DFT results

## InGaZnO₄ with an amorphous structure, O atom (bonded to 2 In and 1 Ga; 2.86 Å from the defect) at an O vacancy holding two H (charge +2; as one H on metal and a hydroxyl; the missing O was bonded to 3 In and 1 Zn; nearest metals Zn at 1.7 Å, In at 2.2 Å, In at 2.3 Å, In at 2.5 Å and Zn at 3.0 Å)
HSE06 on r2SCAN geometries results
remark: such values missed their lab check; a learned potential made the glass
NQCC C_Q for ¹⁷O: 6.07 MHz